O in-diffusion saddle point for the mixed Co–Si termination of CoSi$_2$(110), adsorbed oxygen at 9.9 atoms per nm² (8 per cell), only the most loosely bound atom going subsurface, between its most favorable sites on the surface and at most 2.15 Å below it
functional: rev-vdW-DF2
remark: the saddle leads to a state with a displaced host atom
O height above the topmost atoms of the clean surface: -0.55 Å
shortest O–Si distance: 1.79 Å
distance between O and its nearest O neighbour in the adsorbed layer: 2.28 Å
O Bader charge: -1.66 e

O at a subsurface interstitial site of Si-terminated MnP-structured RhSi(011), with b < a < c, 10.1 O/nm² adsorbed layer (8 per cell), its most weakly bound atom at the lowest-energy site 2.15–4.3 Å deep, the rest of the layer staying on the surface
functional: rev-vdW-DF2
remark: the layer reconstructs the surface, and other reconstructions may be lower; a whole plane shifted sideways, so it may depend on the slab's size
O height above the topmost atoms of the clean surface: -3.93 Å
shortest O–Si distance: 1.70 Å
distance between O and its nearest O neighbour in the adsorbed layer: 5.29 Å
O Bader charge: -1.54 e

the transition state for diffusion of O into the Ru(10-11) surface, 1.5 O atoms/nm², between its most stable site up to 2.15 Å deep and that 2.15 to 4.3 Å deep
functional: rev-vdW-DF2
O height above the topmost atoms of the clean surface: -3.45 Å
shortest O–Ru distance: 1.89 Å
O Bader charge: -0.94 e

the transition state for diffusion of O into the Sc-terminated ScSi(010) surface, axes c < a < b, 1.7 O atoms/nm², between its most stable site on the surface and that up to 2.15 Å deep
functional: rev-vdW-DF2
remark: run without spin, though it may be magnetic
O height above the topmost atoms of the clean surface: -1.27 Å
shortest O–Si distance: 1.73 Å
shortest O–Sc distance: 1.94 Å
O Bader charge: -1.47 e